First-principles data

With r2SCAN+rVV10 shifted to the HSE06 gap, we obtain for C$_{13}$H$_{17}$NO$_{3}$ (P$\bar{1}$, No. 2) a static index of refraction (electronic only) of 1.73, an ε$_{inf}$ of 3.01, an optical constant n at 589 nm of 1.79, an optical anisotropy Δn in the long-wavelength limit of 0.363, a birefringence Δn at 589 nm of 0.444 and an Abbe number V$_{d}$ of 18.
Calculations on NiGaSi (P4/nmm, No. 129) with r²SCAN yield a V$_{zz}$ at the Ni nucleus of -0.42 ×10²¹ V/m², a Ni-site field-gradient asymmetry parameter of 0.00, a magnitude of e²qQ/h at the Ni site of 1.63 MHz, a highest Ni NQR frequency of 0.813 MHz, a V$_{zz}$ at the Ga nucleus of -0.15 ×10²¹ V/m² and a Ga-site field-gradient asymmetry parameter of 0.00.
With r2SCAN+rVV10, we obtain for Mg(NO3)2·6H2O (P21/c) a K/G of 2.86, a speed of longitudinal sound waves of 4.45 km/s, a sound velocity v$_{T}$ (shear mode) of 2.17 km/s, an average sound speed v$_{avg}$ of 2.44 km/s, a Debye temperature θ$_{D}$ of 350 K and a κ$_{ph}$,min of 1.1 W/mK.
Calculations on PuI$_{2}$Cl (Immm, No. 71) with r2SCAN+rVV10 yield an E$_{f}$ of -1.7 eV per atom.
Calculations on Li$_{3}$TbSc$_{2}$Se$_{6}$ (C2/m, No. 12) with HSE (remark: 4f levels left out) yield a computed E$_{g}$^dir of 2.74 eV.
Calculations on Rb$_{2}$CaCeO$_{4}$ (P2/m, No. 10) with r²SCAN yield a C$_{46}$ of 1.4 GPa.
Calculations on Ta9O21(AsO4) (I-4) with r²SCAN yield a closest As–O contact distance of 1.68 Å and a closest Ta–O contact distance of 1.82 Å.
Calculations on Li$_{2}$AgNiF$_{6}$ (P1, No. 1) with r2SCAN+U yield an average Bader volume of Li of 3.1 Å3, an average Bader volume of Ag of 15.1 Å3, an average Bader volume of Ni of 8.7 Å3 and an average Bader volume of F of 13.7 Å3.
Calculations on YFeBC (P4/nmm, No. 129) with r²SCAN yield a real relative permittivity (n² − k²) at 633 nm of 4.6 and an ε$_{2}$ at 633 nm of 15.
Calculations on CuCoP$_{2}$O$_{7}$ (P1, No. 1) with HSE yield a computed band-gap energy of 3.1 eV.
Calculations on Bi$_{2}$Cu$_{2}$InO$_{4}$Se$_{2}$ (I4/mmm, No. 139) with r2SCAN+rVV10 yield a CIELAB lightness of 55, a CIELAB a* (+ red, − green) of -1, a yellowness (b*) of -3 and a chroma C* of 3.
Calculations on K3NaZr2O6 (C2/m) with r²SCAN yield a m$_{n}$* at 3° to the bc-plane normal of 1.1 mₑ, an effective electron mass in the b direction of 1.1 mₑ and an effective electron mass at 3° to the c direction of 1.3 mₑ.
Calculations on LaSnBi (Cmcm) with r2SCAN+rVV10 yield a worst-axis ρ$_{0λ}$ of 92.4 ×10⁻¹⁶ Ω m².
With r2SCAN+U shifted to the HSE06 gap, we obtain for MgCoF$_{5}$ (Immm, No. 71) a direct-transition absorption onset at α = 1 × 10⁴ cm⁻¹ of 4.48 eV, a computed absorption onset relative to the band gap of 0.10 eV, a direct-transition absorption onset at α = 10 × 10⁴ cm⁻¹ of 5.22 eV, an α$_{direct}$ at λ = 589 nm of 0.00 per μm and an ideal solar cell efficiency η (thickness L = 0.5 μm, direct absorption) of 0.0 %.
Calculations on RbCuTiSe$_{2}$S (Cmcm, No. 63) with HSE yield a computed band-gap energy of 0.4 eV.
Calculations on CsBeCrS$_{3}$ (Cmcm, No. 63) with r²SCAN yield an energy offset ΔE to the next same-spin valence band of 0.01 eV.
With r²SCAN, we obtain for Cs$_{2}$TcH$_{9}$ (P$\bar{6}$2m, No. 189) a mean Bader effective charge Q$_{B}$ of Cs of 0.84 e, a mean Bader effective charge Q$_{B}$ of Tc of 0.99 e and a mean Bader effective charge Q$_{B}$ of H of -0.30 e.
With r²SCAN, we obtain for Ce$_{2}$NiO$_{2}$Se$_{2}$ (P$\bar{4}$m2, No. 115) a closest Ni–Se contact distance of 2.33 Å and a closest Ce–O contact distance of 2.35 Å.
With r²SCAN, we obtain for RhNb$_{3}$S$_{6}$ (P6$_{3}$22, No. 182) a density of states at the Fermi level of 0.29 per eV per atom.
Calculations on LiCuSnO4 (C2/m) with r²SCAN yield an E$_{f}$ of -1.5 eV per atom.
Calculations on RbTl2InBr6 (R-3) with r2SCAN+rVV10 yield an E$_{f}$ of -1.2 eV per atom.
Calculations on Ba$_{2}$RuO$_{5}$ (P4/mmm, No. 123) with r²SCAN yield a cell volume per atom of 17 Å3/atom.
Calculations on HfAuZn (P$\bar{6}$2m, No. 189) with r²SCAN yield an average Bader volume of Hf of 14.1 Å3, an average Bader volume of Au of 24.5 Å3 and an average Bader volume of Zn of 14.6 Å3.
Calculations on EuTmCuS$_{3}$ (Cmcm, No. 63) with r²SCAN yield an energy offset ΔE to the next same-spin valence band of 0.00 eV and an energy separation between the spin-up and spin-down valence-band maxima of 1.34 eV.